Computed values

compound	symmetry	theory	remark	energy of mixing from Fr2PtH2 and Cs2PtH2 in the I4/mmm structure [meV/atom]
orthorhombic FrCsPtH2	Cmcm, No. 63	PBEsol+SOC	doubtful: it includes the strain energy of another functional's geometry	0.112